Formula; Symmetry; Case; Functional; Remark; Density of electronic states g(E) within roughly 0.2 eV on either side of the Fermi level [states/eV per atom]; avg. Fermi velocity vF [10⁵ m/s]
tetragonal InBi; P4/nmm; under biaxial strain of +2.4% in the (110) plane; LDA; doubtful: the k-mesh, or the interpolation on it, may be too coarse; 0.238; 6.282